Computed values

MACE-MPA-0 (machine-learned potential) predicts that As substituting for Al (next to 3 C) in Al6C3N2 (R-3m) (1 in 18) has a substitutional energy of 1.24 eV. DFT-r2SCAN predicts that cadmium substituting for aluminum in Mn-Co-Al compound MnCo2Al (P4/mmm) (substitution level 1/8) has a substitutional energy of 3.06 eV. DFT-HSE06 predicts that Zn substituting for Ga (site 4 of 4) in Ga4Al3N7 (Cm) (1 in 8) (remark: doubtful: it includes the strain energy of another functional's geometry) has a substitutional energy of 3.23 eV. DFT (LDA) gives manganese substituting for cobalt in Nb-Ir-Co compound NbIrCo4 (F-43m) (substitution level 1/16) (remark: doubtful: it includes the strain energy of another functional's geometry) a substitutional energy of 0.07 eV. r2SCAN+rVV10 predicts that manganese substituting for vanadium in NbVP (niobium vanadium phosphide) (P31m) (substitution level 1/9) has a substitutional energy of 0.65 eV. r2SCAN+SOC predicts that Al substituting for B in W2B (I4/mcm) (1 in 8) has a substitutional energy of 2.06 eV. SevenNet-0 (machine-learned potential) predicts that Y substituting for Ba in BaSi2 (P4332) (1 in 8) has a substitutional energy of 0.14 eV. vdW-DF2 gives manganese substituting for titanium (site 1 of 2) in TaTi3C4 (tantalum titanium carbide) (Cmmm) (substitution level 1/12) (remark: doubtful: it includes the strain energy of another functional's geometry) a substitutional energy of 2.84 eV. DFT-PBEsol gives Ir substituting for Co (13-fold site) in Ti3Co2 (P4/mmm) (1 in 16) a substitutional energy of -1.01 eV. DFT (LDA) gives Sb substituting for S (site 1 of 3) in AgCu2PS4 (Pmn21) (1 in 16) (remark: doubtful: it includes the strain energy of another functional's geometry) a substitutional energy of 2.14 eV. PET-MAD-S 1.6 (machine-learned potential) gives gallium substituting for zinc in ZnCuY2As2O2 (P-4m2) (substitution level 1/4) a substitutional energy of -0.11 eV. MS0 predicts that arsenic substituting for nitrogen in Al2NP (Pmc21) (substitution level 1/16) (remark: doubtful: it includes the strain energy of another functional's geometry) has a substitutional energy of 2.20 eV. DFT-r2SCAN gives zinc substituting for gallium in Zr2GaSb3 (zirconium gallium antimonide) (P-4m2) (substitution level 1/4) a substitutional energy of 0.35 eV. DFT-PBEsol gives manganese substituting for chromium in Cr-Al compound CrAl5 (C2/c) (substitution level 1/6) a substitutional energy of -0.04 eV. DFT-r2SCAN gives sulfur substituting for iodine in CsH2I (Pmmn) (substitution level 1/8) a substitutional energy of 2.59 eV. PET-MAD-S 1.6 (machine-learned potential) gives palladium substituting for platinum (next to 6 Pt and 6 Rh) in Rh-Pt compound Rh5Pt7 (C2/m) (substitution level 1/21) a substitutional energy of 0.09 eV.